Formula & Symmetry & System & Theory & Remark & Result \\
\hline
Ge & Fd$\bar{3}$m & (111) cleavage with Sn replacing Ge atoms at the fracture plane, 1 Sn per 4 primitive in-plane unit cells (planar density 1.79 × 10¹⁴ cm⁻²), electrically neutral cell, fracture plane between layers initially 2.46 Å apart & DFT (r2SCAN) & - & tensile stress across the cleavage plane when rigidly opened by 0.25 Å 12.7 GPa; tensile stress across the cleavage plane when rigidly opened by 0.45 Å 15.9 GPa; tensile stress across the cleavage plane when rigidly opened by 0.6 Å 16.3 GPa; tensile stress across the cleavage plane when rigidly opened by 0.65 Å 16.3 GPa; tensile stress across the cleavage plane when rigidly opened by 0.9 Å 15.0 GPa; tensile stress across the cleavage plane when rigidly opened by 1.4 Å 10.2 GPa \\
gaseous OsH4 & - & name: osmium tetrahydride & G0W0@ωB97X-D3(BJ)//ωB97X-D3(BJ) & not checked against measurements & binding energy of occupied level 1, counted from the highest, with levels of like energy grouped 9.0 eV; binding energy of occupied level 2, counted from the highest, with levels of like energy grouped 12.5 eV; binding energy of occupied level 3, counted from the highest, with levels of like energy grouped 13.5 eV \\
InGaZnO$_4$ (amorphous, low density, 5.24 g/cm³) & - & Zn atom (bonded to 4 O; to 5 O without the defect; 2.73 Å from the defect) at interstitial H (charge +1; as a hydroxyl; nearest metals Ga at 2.4 Å, In at 2.6 Å, Zn at 2.7 Å, Ga at 2.9 Å and Zn at 3.4 Å) & DFT (r2SCAN) & not checked against measurements; a learned potential made the glass; without the cell's charged background, about 0.2 eV higher per unit of positive charge; with the core hole its sign may differ & Zn 1s binding energy shift in the initial-state approximation, relative to the Zn mean in the pristine film 0.36 eV; Zn 1s binding energy shift in the initial-state approximation, relative to the same atom without the defect 0.40 eV \\
a-Ta$_2$O$_5$ (4.7 OH/nm²) & - & O atom (in C9H21O3Ti; bonded to C and Ti; accepting an H bond from O; one of 3 alike) of the adsorbed product of the step O-H* + Ti(OiPr)4 → O-Ti(OiPr)3* + iPrOH, surface concentration Γ = 0.79 nm⁻² & PBEsol ΔSCF on r2SCAN+rVV10 geometries & its lab check passed, but had no case like this; one small patch, and a learned potential made the glass; the surface is metastable, as it has a lower form; the product may have lower forms & O 1s core ionization energy (relative to the vacuum level of the surface with no adsorbate, calibrated using one experimental peak) 535.87 eV; ΔE$_B$(O 1s) relative to the substrate line 0.53 eV \\
wurtzite AlN & - & vacancy–zinc defect pair (V$_\text{N}$–Zn$_\text{Al}$), N↑ − N↓ equivalent to 1 μB at q = -1 and 0 μB at q = -2 & DD-r2SCAN + one-dimensional multiphonon theory with HSE06 coupling & a lower electronic state was found; such values missed their lab check badly, and real capture can be far faster & σ$_n$ (direct multiphonon, 300 K, q = -1) 3.9e-18 cm² \\
amorphous In-Ga-Zn oxide (In:Ga:Zn = 2:1:2) & - & O atom (bonded to 1 In, 1 Ga and 2 Zn; 3.06 Å from the defect) at an O vacancy (charge 0; the missing O was bonded to 2 In and 1 Ga; nearest metals In at 1.5 Å, In at 2.0 Å, Ga at 2.1 Å, Ga at 3.2 Å and Zn at 3.4 Å) & HSE06 on r2SCAN geometries & such values missed their lab check; a learned potential made the glass & nuclear quadrupole coupling constant C_Q of ¹⁷O 3.05 MHz \\
amorphous In-Ga-Zn oxide (In:Ga:Zn = 1:2:1) & - & O atom (bonded to 1 In, 1 Ga and 1 Zn; 3.59 Å from the defect) at an O vacancy (charge +2; the missing O was bonded to 1 In, 1 Ga and 1 Zn; nearest metals In at 2.1 Å, Zn at 2.3 Å, Ga at 2.6 Å, Ga at 3.7 Å and Ga at 3.9 Å) & DFT (r2SCAN) & such values missed their lab check; a learned potential made the glass & nuclear quadrupole coupling constant C_Q of ¹⁷O 5.85 MHz; η$_Q$ 0.10 \\
a-SiO$_2$ (4.1 OH/nm²) & - & C atom (in C2H5OSb; bonded to 3 H and C) of the adsorbed product of the step O-H* + O-Sb(OEt)2* → (O)2Sb(OEt)* + EtOH (earlier: Sb(OEt)3 binds at O-H and loses OEt as EtOH), surface concentration Γ = 0.69 nm⁻² & r2SCAN on r2SCAN+rVV10 geometries & one small patch, and a learned potential made the glass; the surface is metastable, as it has a lower form; the product may have lower forms; less sure, as electrons probably drifted into a level that the hole pulls down & Bader charge of C with the core hole (hole charge included) -1.10 e; core-hole-induced increase in the adsorbate's Bader electron count (overestimates CT) 0.07 \\